The recoil ejection of F from the surface of fluorinated bixbyite In2O3(111), with 3.4 bridging F per nm² (kick along the outward normal to the F atom, which has 3 F-In bonds to the surface and lies 0.32 Å below the highest atom, 1.78 nm² cell at 0 K) was studied in r2SCAN molecular dynamics (remark: not checked against measurements), where its threshold recoil energy equals 5.95 eV and its recoil threshold energy normalised by the frozen-atom removal energy equals 1.03.

Cr on Si's site in Si2CN4 (space group Aea2) was studied in HSE06, where its shortest Cr–N bond length, q = +1 equals 1.74 Å, its chromium displacement from the lattice site in the +1 charge state equals 0.02 Å, its shortest Cr–N bond length, q = 0 equals 1.78 Å, its chromium displacement from the lattice site in the 0 charge state equals 0.10 Å, its shortest Cr–N bond length, q = -1 equals 1.92 Å and its chromium displacement from the lattice site in the -1 charge state equals 0.25 Å.